First-principles data

* LaSc3As4 [Pm-3m]: DFT-PBEsol ρ 5.329 g/cm^3, mean nearest-neighbor separation 2.816 Å, a 5.633 Å, mean Sc–neighbor distance (6 nearest neighbors) 2.816 Å, mean La–neighbor distance (6 nearest neighbors) 2.816 Å
* Ca1 F3 Ni1 [Pm-3m, #221]: DFT-PBEsol ρ 3.917 g/cm^3, mean nearest-neighbor separation 2.188 Å, a 4.042 Å, average of the 2 shortest interatomic distances from the F site 2.021 Å
* rock-salt NaCl [Fm-3m, #225], under biaxial strain of +0.75% in the (001) plane: DFT-PBEsol ρ 2.197 g/cm^3, mean nearest-neighbor separation 2.786 Å, d_min(Cl–first shell) 2.786 Å, maximum first-shell bond length around chlorine 2.815 Å, relative change in the (001) interplanar spacing -0.299 % [expt.: unstrained NaCl (face-centred cubic, Fm-3m): density = 2.16 g/cm³]
* W [Im-3m], -1% biaxial strain in the (001) plane: DFT-PBEsol ρ 19.71 g/cm^3, mean nearest-neighbor separation 2.720 Å, d_min(W–first shell) 2.720 Å, maximum first-shell bond length around tungsten 2.720 Å, relative change in the (001) interplanar spacing 0.815 % [expt.: unstrained W (Im-3m): density = 19.3 g/cm³ (bulk)]
* C2 Hf1 Mo1 W1 [R3m, #160]: DFT-r2SCAN ρ 12.67 g/cm^3, mean nearest-neighbor separation 2.153 Å, a 3.155 Å, c lattice constant 21.99 Å, average of the 6 shortest interatomic distances from the Mo site 2.232 Å
* Mo2 Nb1 Ta1 [Cmmm, #65]: DFT-PBEsol ρ 11.85 g/cm^3, mean nearest-neighbor separation 2.743 Å, a 3.196 Å, b lattice parameter 4.577 Å, c lattice constant 8.922 Å, average of the 8 shortest interatomic distances from the Ta site 2.767 Å
* As1 Sr1 [P-62m, #189]: DFT-PBEsol ρ 4.505 g/cm^3, mean nearest-neighbor separation 2.850 Å, a 8.255 Å, c lattice constant 6.091 Å, As-site bond distance averaged over the first neighbor shell 2.560 Å
* ZnO [F-43m], +1.5% biaxial strain in the (001) plane: DFT-PBEsol ρ 5.704 g/cm^3, mean nearest-neighbor separation 1.975 Å, d_min(Zn–first shell) 1.975 Å, maximum first-shell bond length around zinc 1.975 Å, relative change in the (001) interplanar spacing -2.400 % [expt.: unstrained ZnO (hexagonal, P63mc): density = 5.7 g/cm³ (293 K)]